DFT results

HSE06 run on KLaSSe(11-20) slab (space group R3m, no. 160), thickness t = 8.6 Å finished: theoretical lowest direct band-gap energy E_dir = 3.239 eV
r2SCAN run on Sc3Rh2In3(10-10) slab (space group P-62m, no. 189), thickness t = 6.4 Å finished: near-Fermi-level density of states (DOS, window half-width ≈ 0.2 eV) = 0.815 states/eV per atom
r2SCAN run on SrCa2Ga2(100) slab (space group I4/mmm, no. 139), thickness t = 7.3 Å finished: surface energy σ = 0.6 J/m2
optB88-vdW run on CaLa3Te4 (space group Cmmm, no. 65), neutral Te vacancy (next to 1 Ca and 5 La), 32-atom simulation cell, with respect to the elemental phases (remark: doubtful: it includes the strain energy of another functional's geometry) finished: defect formation energy = 4.0 eV
r2SCAN+D3(BJ) run on NbCl2BrI (space group Immm), S substituting for Cl, 1 in 12 finished: net spin magnetization integrated over the cell = 1 μ_B, largest on-site spin moment = 0.495 μ_B
HSE06 run on TiWMo2Si8 (space group P4/mmm), neutral W vacancy, 48-atom cell, from the pure elements (remark: doubtful: it includes the strain energy of another functional's geometry) finished: defect formation energy = 4.3 eV
PBEsol run on Cs4TeHI (space group I4mm), (100) surface, 8.5 Å film finished: E_vac − E_VBM = 2.6 eV
PBEsol run on Co3Sn7 (space group Im-3m, no. 229), neutral Sn vacancy (7-fold site), 40-atom simulation cell finished: near-Fermi-level density of states (DOS, window half-width ≈ 0.4 eV) = 0.457 states/eV per atom
MGGAC run on Hf2ZrS4Se2 (space group Cm, no. 8), 2D sheet, thickness of 2 layers (remark: doubtful) finished: E_vac − E_VBM = 6.6 eV
revM11 run on Y2VO5 (space group C2/c), Nb substituting for V, 1 in 4 finished: theoretical HOMO-LUMO gap = 8.724 eV, net spin magnetization integrated over the cell = 4 μ_B, largest on-site spin moment = 1.821 μ_B
GW (G₀W₀@HSE06) run on ordered Sr0.5Ca0.5Ag2GeS4 (space group P222, no. 16) finished: theoretical energy gap = 1.5 eV
HSE06 run on Pt2AgZn2(100) slab (space group P4/mbm, no. 127), thickness t = 11.0 Å finished: near-Fermi-level density of states (DOS, window half-width ≈ 0.2 eV) = 0.207 states/eV per atom
r2SCAN-L run on Sn2TiO4 (space group P4_2/mbc, no. 135), substitutional Pt on the Sn site, 1 out of 8 (remark: doubtful: it includes the strain energy of another functional's geometry) finished: energy of substitution = 4.1 eV
r2SCAN run on MgLa2Zn4Si3 (space group C222, no. 21) finished: near-Fermi-level density of states (DOS, window half-width ≈ 0.4 eV) = 0.302 states/eV per atom
r2SCAN run on HfTi5Ga6 (space group Immm, no. 71) finished: near-Fermi-level density of states (DOS, window half-width ≈ 0.4 eV) = 0.639 states/eV per atom
PBEsol+DMFT run on ZrTi3Zn8 (space group P3m1) finished: largest lasting magnetic moment of any d shell in the paramagnetic regime = 0.997 μ_B, highest instantaneous on-site magnetic moment of the d electrons = 1.929 μ_B